{"compound": "NiSi2", "space_group": "Fm-3m", "system": "W_i defect", "method": "RPBE", "remark": "not checked against measurements; the real crystal may never be dilute in its defects", "formation energy relative to that of W's most stable site (extreme Ni-rich limit, where a native defect costs no energy) [eV]": 0.12}